DFT results

Task: estimate the HSE result for B_i (intralayer) in free-standing monolayer 1T-PtSe₂ (remark: such sites, shapes and spins missed their lab check).
Answer: net magnetic moment from spin at q = -1 0.0 μB, B–Pt bond length to the nearest neighbor (q = -1) 2.02 Å and atomic charge of B by Bader partitioning, total charge -1 0.91 e